DFT results

We ran PBEsol on randomly distributed substitutional Ti on Ta sites in cubic TaC (tantalum carbide) in No. 225 (12.0 per 100 lattice sites, or 24% of the Ta sites) and found that its density is 12.4 g/cm³ and its volume change from the perfect crystal with as many sites (uncertain by 0.5 points or more) is -2.0 %.
We ran B2GP-PLYP-D3(BJ)//ωB97X-D3(BJ) on gaseous B(CO) (name: carbonylboron) and found that its electronic energy of the doublet relative to the quartet is 0.47 eV.
When the etch step (*Ge)2SiCl2 + Cl(g) → (*Ge)SiCl3 + *Ge• (Cl• breaking the Si-Ge back bond, from the Si side; once the site has reacted with 1 Cl2; Ge in place of two of the site's Si neighbours) on Si(100)-(2×1) passivated with one Cl per dimer atom (two per dimer) (1.18 nm² cell) is calculated with RPBE//r2SCAN+rVV10 (remark: r2SCAN+rVV10 missed its lab check on barriers; includes the strain of a crowded layer; semilocal DFT tends to lower or remove radicals' barriers; the path was followed in a higher electronic state; the saddle may be that of another motion), the activation barrier (from the adsorbed state) is 0.20 eV and the reverse barrier is 2.10 eV.
We ran r2SCAN-D4//ωB97X-D3(BJ) on the dissociation of gaseous Mn(OH)2 into Mn(OH) and OH (remark: not checked against measurements) and found that its bond dissociation energy at 0 K is 4.27 eV.
We ran HISS on an O monovacancy close to the am-Al2O3/beta-Ga2O3(-201) heterointerface (6.0 Å into the β-Ga2O3 from interface 2, at a site bonded to 4 Ga, Fermi level at the VBM of β-Ga2O3, against O2 molecules) (remark: one site in one model; not checked against measurements) and found that its formation energy (charge +2) is -3.05 eV, its formation energy (charge +1) is 1.82 eV and its formation energy (charge 0) is 5.32 eV.
We ran LDA on r2SCAN geometries on the stacking fault in the (110) plane of tetragonal WSi2 (tungsten disilicide) in No. 139 (with a shift of 1/4[1-11], under 3% tensile strain along the plane's normal, counting the work against that constant stress) (remark: the same calculation in r2SCAN missed its lab check) and found that its fault energy is 524 mJ/m².
When Ga dissolved in cubic NiAl (nickel monoaluminide) in No. 221 (rich limits set by the pure elements or spontaneous vacancies, ignoring other compounds) is calculated with PBEsol on r2SCAN geometries (remark: the same calculation in r2SCAN missed its lab check; this route is in doubt), the equilibrium activation energy of diffusion by Ni vacancies, from its most stable site (Ni-rich) is 6.36 eV, the equilibrium activation energy of diffusion by Al vacancies, from its most stable site (Ni-rich) is 2.78 eV, the equilibrium activation energy of diffusion by Ni vacancies, from its most stable site (Al-rich) is 3.01 eV and the equilibrium activation energy of diffusion by Al vacancies, from its most stable site (Al-rich) is 3.89 eV.
We ran r2SCAN-D4//ωB97X-D3(BJ) on the gas-phase reaction HCl + Si(OH)3(Si(OH)3) → SiH(OH)3 + SiCl(OH)3 (second reactant: a molecular model of an oxygen vacancy, which is an Si-Si bond; surface modeled: silica) (remark: not checked against measurements) and found that its reaction enthalpy at 298 K is -122.3 kJ/mol.
We ran B2GP-PLYP-D3(BJ)//ωB97X-D3(BJ) on the gas-phase dissociation Hthd → (CH3)2CC(OH)CHC(O)C(CH3)3 + CH3 (parent molecule: 2,2,6,6-tetramethyl-3,5-heptanedione (enol)) (remark: not checked against measurements) and found that its bond dissociation energy at 0 K is 3.10 eV.
When an O atom (bonded to 1 In, 2 Ga and 1 Zn; 2.67 Å from the defect) at an O vacancy (charge +2; the missing O was bonded to 2 In and 2 Ga; nearest metals In at 2.3 Å, Ga at 2.5 Å, In at 2.6 Å, Ga at 3.0 Å and Ga at 3.3 Å) in low-density a-InGaZnO4 model with ρ = 5.53 g·cm⁻³ is calculated with r2SCAN (remark: not checked against measurements; a learned potential made the glass; without the cell's charged background, about 0.2 eV higher per unit of positive charge; with the core hole its sign may differ), the initial-state O 1s binding-energy shift (relative to its element's mean in the defect-free film) is 1.15 eV and the initial-state O 1s binding-energy shift (relative to the same atom without the defect) is 0.29 eV.
We ran ωB97M-V without VV10//ωB97X-D3(BJ) on gaseous CI (name: iodomethylidyne radical) (remark: not checked against measurements) and found that its mean static electronic polarizability is 6.96 Å³.
We ran r2SCAN on oxygen vacancy near the a-HfO2/a-In3GaZn2O8 interface (6.6 Å into the amorphous In3GaZn2O8 from interface 2, at a site bonded to 1 Ga + 1 In + 1 Zn) (remark: one site in one model; shallow levels aren't counted; the defect moves or rebonds away from this site; a nearby site is lower; a lower state of another sort isn't counted; a lower structure may be missing) and found that its stable charge with the Fermi level at the VBM of amorphous In3GaZn2O8 is 2 e and its stable charge with the Fermi level at the CBM of amorphous In3GaZn2O8 is 0.00 e.
We ran HSE06 ΔSCF on r2SCAN+rVV10 geometries on an O atom (in ClMoO2; bonded to Mo; accepting an H bond from N; one of 2 alike) of the adsorbed product of the step N-H* + MoO2Cl2 → N-MoO2Cl* + HCl on AlN(10-10) with one NH2 adsorbed at each top-layer Al site and one H at each top-layer N site (coverage 1.08 per nm²) (remark: its lab check passed, but had no case like this; the product may have lower forms) and found that its core-level O 1s binding energy (from the vacuum level of the adsorbate-free surface, calibrated to one measured line) is 534.32 eV.
We ran rev-vdW-DF2 on the reaction Mo(NH2)F3* → Mo(HF)(NH)F2* on Mo/N-terminated β-Mo2N(001) (remark: this method missed its lab check; only an estimate, as no saddle converged) and found that its activation barrier from the adsorbed reactant is 2.19 eV.
We ran ωB97M-V//ωB97X-D3(BJ) on the gas-phase dissociation Mg(NH2)(NEt2)⁻ → Mg(NH2)⁻ + NEt2 (remark: not checked against measurements) and found that its dissociation energy at 0 K is 2.04 eV.
When one impact of a neutral 5 eV Cl atom on clean Mo(110) surface (incident along the normal, aimed at a point 0.1 Å from the highest Mo atom, on a line that passes 0.10 Å from Mo at the top and 1.47 Å from Mo 2.1 Å below the top, slab at 0 K, depths below the host's highest atom, negative above it) is calculated with r2SCAN molecular dynamics (remark: one trajectory, not a mean), the depth of the projectile (at 1.3 fs) is -3.52 Å, the depth of the projectile (at 11.2 fs) is -2.89 Å, the depth of the projectile (at 20.5 fs) is -2.26 Å, the depth of the projectile (at 31.4 fs) is -1.68 Å, the depth of the projectile (at 37.1 fs) is -1.71 Å and the depth of the projectile (at 53.1 fs) is -2.32 Å.